At the MACE-MPA-0 (machine-learned potential) level, cubic ordered Al0.75In0.25Se (space group Pm-3m) shows an atomic volume of 22.0 Å³/atom.
At the r²SCAN level, tetragonal AgPN2 (space group I-42d) (under 4 GPa pressure) shows an atomic volume of 10.8 Å³/atom.
At the HSE level, trigonal Ca2YS3 (space group P-3m1) (ε_[0001] = -1.5%, uniaxial) shows an atomic volume of 22.0 Å³/atom.
At the r2SCAN+rVV10 level, monoclinic Hf3TeS2H3Br3 (space group Cm) shows an atomic volume of 19.2 Å³/atom.